Calculated properties

With r²SCAN, we obtain for Na2TaNbO6 [R3, #146] (remark: doubtful) a directional harmonic mean hole mass ⟨1/mh*⟩⁻¹ of 3.438 m0.

Calculations on BaSrTiO4 [I4mm, #107] with PBEsol (remark: doubtful) yield a directional harmonic mean hole mass ⟨1/mh*⟩⁻¹ of 1.735 m0.

Calculations on SrCaSn2O6 [Fm-3m, #225] with WC (remark: doubtful) yield a directional harmonic mean hole mass ⟨1/mh*⟩⁻¹ of 1.098 m0.

With PBE+D3, we obtain for Mg2SiGeN4 [Pc, #7] a directional harmonic mean hole mass ⟨1/mh*⟩⁻¹ of 1.588 m0.

Calculations on Cd4MgZn3Te8 [I-4m2] with RPBE yield a directional harmonic mean hole mass ⟨1/mh*⟩⁻¹ of 0.195 m0 and a ΔE_mix vs. P-4m2 CdZnTe2 and P-4m2 CdMgTe2 of 2.197 meV/atom.

With LDA, we obtain for Cd2Hg2Zn4P4Br3Cl [Fmm2, #42] a directional harmonic mean hole mass ⟨1/mh*⟩⁻¹ of 0.623 m0.

With rVV10, we obtain for a freestanding sheet of MoSTe [Cm, #8] (3-layer-thick film) a directional harmonic mean hole mass ⟨1/mh*⟩⁻¹ of 2.064 m0.

With PBE+D3(BJ), we obtain for InGaSSe [P3m1, #156] a directional harmonic mean hole mass ⟨1/mh*⟩⁻¹ of 0.247 m0.

With AM05, we obtain for MgCd4HgSeS5 [Cm] a directional harmonic mean hole mass ⟨1/mh*⟩⁻¹ of 0.369 m0 and a ΔE_mix vs. Cm MgCd4HgSe6 and Cm MgCd4HgS6 of 5.556 meV/atom.

Calculations on KRb3NiHgO4 [Amm2, #38] with PBE+U (remark: doubtful) yield a directional harmonic mean hole mass ⟨1/mh*⟩⁻¹ of 2.758 m0.

With PBEsol, we obtain for Mg3ZnSe4 [R-3m, #166] a directional harmonic mean hole mass ⟨1/mh*⟩⁻¹ of 0.552 m0, an isotropic shear modulus μ (Hill approximation) of 41.06 GPa, an isotropic Young's modulus in the Voigt–Reuss–Hill (VRH) scheme of 102.8 GPa, a single-crystal elastic constant C11 of 124.2 GPa and a single-crystal elastic constant C12 of 43.50 GPa.

With r2SCAN+rVV10, we obtain for InGa2AlSb4 [Ima2, #46] a directional harmonic mean hole mass ⟨1/mh*⟩⁻¹ of 0.094 m0.

With PBE, we obtain for Al3GaN4 [Cm, #8] a directional harmonic mean hole mass ⟨1/mh*⟩⁻¹ of 0.653 m0 and a highest phonon frequency at q = 0 for the cell used in the calculation of 698.7 cm⁻¹.

With PBE+D3(BJ), we obtain for a freestanding sheet of paraguanajuatite (Bi2Se3) (3-layer-thick film) (remark: doubtful) a directional harmonic mean hole mass ⟨1/mh*⟩⁻¹ of 1.867 m0.

With PBE, we obtain for Cs2InBiBr4Cl2 [I4/mmm] a directional harmonic mean hole mass ⟨1/mh*⟩⁻¹ of 0.114 m0.

With r²SCAN, we obtain for K5Cl3Br2 [C2/m, #12] a directional harmonic mean hole mass ⟨1/mh*⟩⁻¹ of 1.888 m0.

With WC+SOC, we obtain for a freestanding sheet of MgCd2Cl6 [P-31m, #162] (2-layer-thick film) (remark: doubtful) a directional harmonic mean hole mass ⟨1/mh*⟩⁻¹ of 1.367 m0.

With PBEsol+D3, we obtain for a freestanding sheet of MgZnCl4 [C2/m, #12] (1-layer-thick film) (remark: doubtful) a directional harmonic mean hole mass ⟨1/mh*⟩⁻¹ of 1.127 m0.

With PBE, we obtain for Al2InGaO6 [R3, #146] a directional harmonic mean hole mass ⟨1/mh*⟩⁻¹ of 1.681 m0.

With LDA, we obtain for K4Ag2SbBi [Amm2, #38] a directional harmonic mean hole mass ⟨1/mh*⟩⁻¹ of 1.217 m0.

With PBEsol, we obtain for a sheet of ZrSn2Se6 (remark: doubtful: the gap is so narrow that the bands may be inverted) a directional harmonic mean hole mass ⟨1/mh*⟩⁻¹ of 0.217 m0.

With LAK, we obtain for LaScO3 [R-3c, #167] a directional harmonic mean hole mass ⟨1/mh*⟩⁻¹ of 0.900 m0.

With PBEsol, we obtain for ScInAlGaO6 [R3, #146] a directional harmonic mean hole mass ⟨1/mh*⟩⁻¹ of 1.780 m0 and a ΔE_mix vs. R3 ScInAl2O6 and R3 ScInGa2O6 of 6.579 meV/atom.

With PBEsol, we obtain for Ag2Al2Se3S [C2, #5] a directional harmonic mean hole mass ⟨1/mh*⟩⁻¹ of 0.415 m0 and a ΔE_mix vs. I-42d AgAlSe2 and I-42d AgAlS2 of 2.456 meV/atom.